According to r2SCAN+rVV10, HfO2:(Al,W) in the polar Pca2₁ phase, on 12.5% and 6.25% of cation sites respectively (stress-free, one quasi-random Hf26Al4W2O64 cell) has a mean static dielectric constant at fixed strain of 24.6, a static relative permittivity εr along the long axis a at constant strain of 18.8, a static dielectric constant along b at fixed strain of 27.6 and a clamped static relative permittivity along the polar axis c of 27.3.